First-principles data

transition-state theory on r2SCAN+rVV10 run on N/WC(0001) (W-terminated, clean), single adatom (remark: this method missed its lab check on barriers) finished: single-path hopping rate in the most favourable direction at 25 °C = 0.00012 s⁻¹, single-path hopping rate in the most favourable direction at 100 °C = 0.31 s⁻¹, single-path hopping rate in the most favourable direction at 250 °C = 2400 s⁻¹, single-path hopping rate in the most favourable direction at 400 °C = 350000 s⁻¹
transition-state theory on RPBE with PBEsol's prefactor run on lone Ta ad-atom on Zr(0001) (remark: the same calculation in r2SCAN+rVV10 missed its lab check on barriers; the program warned about an electronic state; the slab's magnetism may be an artefact; only a scale, as the barrier is under 3 kT) finished: single-path hopping rate in the most favourable direction at 250 °C = 7.3e+10 s⁻¹, single-path hopping rate in the most favourable direction at 400 °C = 1.4e+11 s⁻¹
transition-state theory on PBEsol with r2SCAN+rVV10's prefactor run on lone Fe ad-atom on Pt(111) (remark: the same calculation in r2SCAN+rVV10 missed its lab check on barriers) finished: single-path hopping rate in the most favourable direction at 25 °C = 5.3e+08 s⁻¹, single-path hopping rate in the most favourable direction at 100 °C = 3.1e+09 s⁻¹, single-path hopping rate in the most favourable direction at 250 °C = 2.3e+10 s⁻¹, single-path hopping rate in the most favourable direction at 400 °C = 7e+10 s⁻¹
transition-state theory on PBEsol run on O adatom on single-layer 1T-PtSe2 (remark: the same calculation in r2SCAN+rVV10 missed its lab check on barriers; the prefactor is assumed, and may be tenfold off) finished: single-path hopping rate in the most favourable direction at 25 °C = 1e-07 s⁻¹, single-path hopping rate in the most favourable direction at 100 °C = 0.0012 s⁻¹, single-path hopping rate in the most favourable direction at 250 °C = 58 s⁻¹, single-path hopping rate in the most favourable direction at 400 °C = 24000 s⁻¹
transition-state theory on r2SCAN+rVV10 run on adsorbed V monomer on fully F-capped Si(111) (one F per topmost Si) (remark: this method missed its lab check on barriers; may depend on the cell and k-mesh; assumes that the spin changes freely along the path; an idealized termination; only a scale, as the barrier is under 3 kT) finished: single-path hopping rate in the most favourable direction at 400 °C = 3.3e+11 s⁻¹
transition-state theory on RPBE with r2SCAN+rVV10's prefactor run on a single Sn adatom on Cu(110) (remark: the same calculation in r2SCAN+rVV10 missed its lab check on barriers) finished: single-path hopping rate in the most favourable direction at 25 °C = 2.4e+08 s⁻¹, single-path hopping rate in the most favourable direction at 100 °C = 1.4e+09 s⁻¹, single-path hopping rate in the most favourable direction at 250 °C = 1.1e+10 s⁻¹, single-path hopping rate in the most favourable direction at 400 °C = 3.3e+10 s⁻¹
transition-state theory on HSE06//r2SCAN+rVV10 with r2SCAN+rVV10's prefactor run on Co adatom on single-layer 1T-HfSe2 (remark: the same calculation in r2SCAN+rVV10 missed its lab check on barriers; the program warned about an electronic state; may depend on the cell and k-mesh; functionals disagree on its spin) finished: single-path hopping rate in the most favourable direction at 25 °C = 110000 s⁻¹, single-path hopping rate in the most favourable direction at 100 °C = 3.7e+06 s⁻¹, single-path hopping rate in the most favourable direction at 250 °C = 2.1e+08 s⁻¹, single-path hopping rate in the most favourable direction at 400 °C = 2e+09 s⁻¹
transition-state theory on rev-vdW-DF2 run on a single Os adatom on bare RuAl(110) (remark: the same calculation in r2SCAN+rVV10 missed its lab check on barriers) finished: single-path hopping rate in the most favourable direction at 25 °C = 5.9e-07 s⁻¹, single-path hopping rate in the most favourable direction at 100 °C = 0.0031 s⁻¹, single-path hopping rate in the most favourable direction at 250 °C = 55 s⁻¹, single-path hopping rate in the most favourable direction at 400 °C = 12000 s⁻¹